Simulation summary

We ran r2SCAN+U on CsCoRe2O8 (C2/m) and found that its me* along a is 1.7 m₀, its me* along b is 8.4 m₀ and its effective mass of electrons along the ab-plane normal is 11 m₀. When erbium hydroxide (Er(OH)3) (P6_3/m) is calculated with r2SCAN, the ab-plane effective electron mass is 0.60 m₀ and the electron effective mass along the c axis is 0.55 m₀.